{"formula": "baddeleyite-type HfO2", "case": "Si at an interstitial site (Si_i), in the most stable geometry along its diffusion pathway", "xc": "DFT-PBEsol", "remark": "not checked against measurements", "lowest principal value of the elastic dipole (positive if it expands the crystal) (charge +4, Fermi level at the valence band top) [eV]": -1.2, "middle principal value of the elastic dipole (positive if it expands the crystal) (charge +4, Fermi level at the valence band top) [eV]": 8.1, "highest principal value of the elastic dipole (positive if it expands the crystal) (charge +4, Fermi level at the valence band top) [eV]": 22.6}
{"formula": "monoclinic ZrO2", "sg": "P21/c", "case": "N–H complex (N_O–H_i), lowest-energy configuration for each charge state", "xc": "DD-r²SCAN", "remark": "the pair may not be bound; not checked against measurements", "lowest principal value of the elastic dipole (positive if it expands the crystal) (charge -2, Fermi level at the valence band top) [eV]": -0.1, "middle principal value of the elastic dipole (positive if it expands the crystal) (charge -2, Fermi level at the valence band top) [eV]": 6.0, "highest principal value of the elastic dipole (positive if it expands the crystal) (charge -2, Fermi level at the valence band top) [eV]": 15.4}